Calculated properties

perovskite-type LaAlO₃, stress-free, space group Imma / r2SCAN+rVV10 (remark: not checked against measurements) / mean bond distance around La: 2.650 Å / ECoN(La): 11.4 / mean bond distance around Al: 1.896 Å / ECoN(Al): 6
perovskite-type LaLuO₃, (001) film at -3% biaxial strain, space group P21/m / r2SCAN+rVV10 (remark: not checked against measurements) / mean bond distance around La: 2.468 Å / length of the shortest bond to any lanthanum atom: 2.337 Å / ECoN(La): 6 / max. La displacement from ideal site: 0.31 Å / mean bond distance around Lu: 2.162 Å / length of the shortest bond to any lutetium atom: 2.126 Å
perovskite-type LaScO₃, (110) film at +2% biaxial strain, space group Pnma / r2SCAN+rVV10 (remark: not checked against measurements) / mean bond distance around La: 2.524 Å / length of the shortest bond to any lanthanum atom: 2.381 Å / ECoN(La): 6.5 / max. La displacement from ideal site: 0.28 Å / mean bond distance around Sc: 2.112 Å / length of the shortest bond to any scandium atom: 2.091 Å
perovskite SrTiO₃ with 2 La substituting for Sr and 1 Sr vacancy per 8 formula units, lowest arrangement found, stress-free, space group P-4m2 / r2SCAN+rVV10 (remark: not checked against measurements) / mean bond distance around La: 2.662 Å / length of the shortest bond to any lanthanum atom: 2.578 Å / ECoN(La): 11.3 / max. La displacement from ideal site: 0.00 Å / mean bond distance around Sr: 2.726 Å / length of the shortest bond to any strontium atom: 2.587 Å
TiO₂ (anatase, 12 f.u.) with 2 of the Ti sites occupied by La and 1 of the O sites vacant, lowest arrangement found, stress-free, space group P1 / r2SCAN+rVV10 (remark: not checked against measurements; the anatase cell is partly reconstructed) / mean bond distance around La: 2.440 Å / ECoN(La): 6.2 / mean bond distance around Ti: 1.909 Å / ECoN(Ti): 5.1
anatase TiO₂ co-doped with 2 La on Ti and 2 Cl on O sites per 8 formula units, lowest arrangement found, stress-free, space group P-1 / r2SCAN+rVV10 (remark: not checked against measurements; the anatase cell is probably only metastable; the anatase cell is partly reconstructed) / mean bond distance around La: 2.450 Å / length of the shortest bond to any lanthanum atom: 2.337 Å / ECoN(La): 5.9 / max. La displacement from ideal site: 0.61 Å / mean bond distance around Ti: 1.897 Å / length of the shortest bond to any titanium atom: 1.742 Å